Ge [Fd-3m], in uniaxial strain normal to (100), lateral lattice held by DFT-r2SCAN (remark: not checked against measurements) → theoretical strength σth without Poisson contraction (uniaxial strain, first Cauchy stress peak) 18.3 GPa, ε_eng at peak tensile stress 30 %, ideal strength divided by the uniaxial-strain modulus 0.147
trigonal silicon dioxide [P3_121], trigonal α-quartz lattice, 1D strain along the (10-10) plane normal, transverse lattice vectors frozen by RPBE (remark: not checked against measurements; the crystal gives way abruptly) → theoretical strength σth without Poisson contraction (uniaxial strain, first Cauchy stress peak) 43.4 GPa, ε_eng at peak tensile stress 30.8 %
cubic cobalt disilicide [Fm-3m], fluorite-type structure, in uniaxial strain normal to (111), lateral lattice held by RPBE (remark: not checked against measurements; in r2SCAN an instability sets in before the peak) → theoretical strength σth without Poisson contraction (uniaxial strain, first Cauchy stress peak) 31.4 GPa, ε_eng at peak tensile stress 28.5 %
cubic gallium(III) arsenide [F-43m], one-dimensional strain normal to (111), laterally clamped by DFT-r2SCAN (remark: not checked against measurements; in r2SCAN an instability sets in before the peak) → theoretical strength σth without Poisson contraction (uniaxial strain, first Cauchy stress peak) 12.8 GPa, ε_eng at peak tensile stress 15 %, ideal strength divided by the uniaxial-strain modulus 0.084
Al [Fm-3m], in uniaxial strain normal to (100), lateral lattice held by DFT-r2SCAN (remark: not checked against measurements; in r2SCAN an instability sets in before the peak) → theoretical strength σth without Poisson contraction (uniaxial strain, first Cauchy stress peak) 14.9 GPa, ε_eng at peak tensile stress 30 %, ideal strength divided by the uniaxial-strain modulus 0.104
hexagonal silicon nitride [P6_3/m], structure type: β-Si3N4, uniaxial loading ⊥ (10-10), zero lateral strain by HSE06 on r2SCAN geometries (remark: not checked against measurements) → σ_ideal (uniaxial strain, est. at r2SCAN ε_peak) 58.7 GPa
cubic silicon [Fd-3m], one-dimensional strain normal to (110), laterally clamped by RPBE (remark: not checked against measurements) → theoretical strength σth without Poisson contraction (uniaxial strain, first Cauchy stress peak) 20.2 GPa, ε_eng at peak tensile stress 24 %
hexagonal silicon carbide [P6_3mc], 4H structure, uniaxial strain ⊥ (11-20), zero transverse strain by DFT-PBEsol (remark: not checked against measurements) → theoretical strength σth without Poisson contraction (uniaxial strain, first Cauchy stress peak) 57.0 GPa, ε_eng at peak tensile stress 27 %
cubic carbon [Fd-3m], one-dimensional strain normal to (100), laterally clamped by HSE06 on r2SCAN geometries (remark: not checked against measurements; in r2SCAN an instability sets in before the peak) → σ_ideal (uniaxial strain, est. at r2SCAN ε_peak) 254.3 GPa
WSi2 [I4/mmm], C11b structure, in uniaxial strain normal to (001), lateral lattice held by DFT-r2SCAN (remark: not checked against measurements; in r2SCAN an instability sets in before the peak) → theoretical strength σth without Poisson contraction (uniaxial strain, first Cauchy stress peak) 39.5 GPa, ε_eng at peak tensile stress 15 %, ideal strength divided by the uniaxial-strain modulus 0.067
cubic indium(III) phosphide [F-43m], one-dimensional strain normal to (110), laterally clamped by DFT-r2SCAN (remark: not checked against measurements) → theoretical strength σth without Poisson contraction (uniaxial strain, first Cauchy stress peak) 13.6 GPa, ε_eng at peak tensile stress 24 %, ideal strength divided by the uniaxial-strain modulus 0.112
orthorhombic titanium disilicide [Fddd], C54 structure, b < a < c, uniaxial strain perpendicular to (100), in-plane lattice parameters fixed by DFT-PBEsol (remark: not checked against measurements) → theoretical strength σth without Poisson contraction (uniaxial strain, first Cauchy stress peak) 24.3 GPa, ε_eng at peak tensile stress 13.7 %
cubic tantalum metal [Im-3m], one-dimensional strain normal to (111), laterally clamped by RPBE (remark: not checked against measurements; in r2SCAN an instability sets in before the peak) → theoretical strength σth without Poisson contraction (uniaxial strain, first Cauchy stress peak) 33.0 GPa, ε_eng at peak tensile stress 42 %
cubic ruthenium aluminide [Pm-3m], one-dimensional strain normal to (110), laterally clamped by DFT-PBEsol (remark: not checked against measurements; in r2SCAN an instability sets in before the peak) → theoretical strength σth without Poisson contraction (uniaxial strain, first Cauchy stress peak) 38.3 GPa, ε_eng at peak tensile stress 27 %
cubic molybdenum [Im-3m], one-dimensional strain normal to (111), laterally clamped by DFT-r2SCAN (remark: not checked against measurements; in r2SCAN an instability sets in before the peak) → theoretical strength σth without Poisson contraction (uniaxial strain, first Cauchy stress peak) 45.6 GPa, ε_eng at peak tensile stress 33 %, ideal strength divided by the uniaxial-strain modulus 0.113
rhombohedral LN [R3c], LiNbO3-type, uniaxial strain perpendicular to (11-20), lateral lattice parameters fixed by RPBE (remark: not checked against measurements) → theoretical strength σth without Poisson contraction (uniaxial strain, first Cauchy stress peak) 5.38 GPa, ε_eng at peak tensile stress 5.2 %